With DFT-r2SCAN, we obtain for CsCeO(AsO₄) (C2/c) an E(VB) − E(VB−1) of 0.09 eV. Calculations on Nb₁₂MoSn₃ (Pmmm) with DFT-r2SCAN yield a minimum Nb–Nb interatomic distance of 2.48 Å, a distance between the nearest niobium and molybdenum atoms of 2.87 Å and a distance between the nearest niobium and tin atoms of 2.94 Å. Calculations on Ti₄IrC₂ (Cmcm) with DFT-r2SCAN yield a formation enthalpy of -0.86 eV per atom. With DFT-r2SCAN, we obtain for Y₃Co₂Si₇ (Cmmm) a distance between the nearest cobalt and silicon atoms of 2.21 Å and a distance between the nearest yttrium and silicon atoms of 2.84 Å.